formula & symmetry & method & elastic shear modulus [GPa] & Young's modulus [GPa] \\
\hline
PdAu & R$\bar{3}$m, rhombohedral & r²SCAN & 43 & 120 \\